Computed values

Task: estimate the mBEEF result for SrThRbCsS4 (No. 10).
Answer: formation energy per atom -2.02 eV atom⁻¹

Q: What does r²SCAN give for Ni3PdSi8 (Pm-3m)?
A: The formation energy per atom is -0.28 eV atom⁻¹.

Q: What does r²SCAN give for BiInCu (No. 186)?
A: The formation energy per atom is 0.11 eV atom⁻¹.

Q: What does r²SCAN give for Sn2Si (No. 156)?
A: The formation energy per atom is 0.14 eV atom⁻¹.

Task: estimate the MS1 result for VTi3C2Sb2 (No. 156) (remark: doubtful: it includes the strain energy of another functional's geometry).
Answer: formation energy per atom -0.64 eV atom⁻¹

Task: estimate the r²SCAN result for ZnCs2F4 (No. 139).
Answer: formation energy per atom -2.85 eV atom⁻¹

Task: estimate the DFT-LDA result for ordered MoAs0.25P1.75 (No. 156) (remark: doubtful: it includes the strain energy of another functional's geometry).
Answer: formation energy per atom -0.52 eV atom⁻¹

Q: What does HSE give for Rh2InSi (No. 123) (remark: doubtful: it includes the strain energy of another functional's geometry)?
A: The formation energy per atom is -0.83 eV atom⁻¹.

Q: What does optB88-vdW give for ZrHfCN (No. 123) (remark: doubtful: it includes the strain energy of another functional's geometry)?
A: The formation energy per atom is -1.67 eV atom⁻¹.

Task: estimate the DFT-LDA result for Ga2MgSe2Te2 (No. 5).
Answer: formation energy per atom -0.60 eV atom⁻¹

Task: estimate the r²SCAN result for ZnNb2 (No. 140).
Answer: formation energy per atom -0.01 eV atom⁻¹

Q: What does GGA-PBEsol give for PtPd2Te6 (No. 148)?
A: The formation energy per atom is -0.38 eV atom⁻¹.

Q: What does LAK give for Cu3AuY2 (No. 99) (remark: doubtful: it includes the strain energy of another functional's geometry)?
A: The formation energy per atom is -0.30 eV atom⁻¹.

Task: estimate the PBEsol+D3 result for Ca2HgP2 (I4/mmm).
Answer: formation energy per atom -0.81 eV atom⁻¹

Task: estimate the DFT-LDA result for SrCa2SnO (P4/mmm).
Answer: formation energy per atom -1.90 eV atom⁻¹

Q: What does TM give for YSc2InN4 (R3m)?
A: The formation energy per atom is -1.41 eV atom⁻¹.

Q: What does HSE give for ZnCd3Se3Te (No. 6)?
A: The formation energy per atom is -0.73 eV atom⁻¹.

Task: estimate the MACE-MPA-0 (machine-learned potential) result for Zn2Ba4As3P (No. 8).
Answer: formation energy per atom -0.93 eV atom⁻¹

Q: What does r²SCAN give for InNbTiHf (No. 99)?
A: The formation energy per atom is -0.18 eV atom⁻¹.

Q: What does rSCAN give for MoNbSe3Te (No. 156) (remark: doubtful: it includes the strain energy of another functional's geometry)?
A: The formation energy per atom is -0.70 eV atom⁻¹.

Task: estimate the GGA-PBEsol result for Bi2CuBa2Li (No. 187).
Answer: formation energy per atom -0.70 eV atom⁻¹

Q: What does OFR2 give for TaNb2HfC4 (No. 25)?
A: The formation energy per atom is -0.83 eV atom⁻¹.

Q: What does r²SCAN give for Mo3NbTaW (No. 35)?
A: The formation energy per atom is -0.07 eV atom⁻¹.

Q: What does TM give for Al4CuPtY2 (No. 38) (remark: doubtful: it includes the strain energy of another functional's geometry)?
A: The formation energy per atom is -0.70 eV atom⁻¹.

Task: estimate the DFT-LDA result for Zn3PbSe2STe (No. 8).
Answer: formation energy per atom -0.50 eV atom⁻¹

Task: estimate the r2SCAN+rVV10 result for Pd2HfO6 (No. 162).
Answer: formation energy per atom -1.58 eV atom⁻¹

Q: What does DFT-LDA give for In2Al3PAs4 (I-4m2)?
A: The formation energy per atom is -0.39 eV atom⁻¹.

Task: estimate the OFR2 result for LiCaAs (No. 139).
Answer: formation energy per atom -0.96 eV atom⁻¹

Q: What does GGA-PBEsol give for Al2AgPd (No. 123)?
A: The formation energy per atom is -0.50 eV atom⁻¹.

Task: estimate the MS0 result for CaY2O4 (Fd-3m).
Answer: formation energy per atom -3.59 eV atom⁻¹

Task: estimate the r²SCAN result for ZnHg2CdTeS3 (No. 38).
Answer: formation energy per atom -0.49 eV atom⁻¹

Q: What does r²SCAN give for Ga3AgAs2Te2 (No. 115)?
A: The formation energy per atom is -0.36 eV atom⁻¹.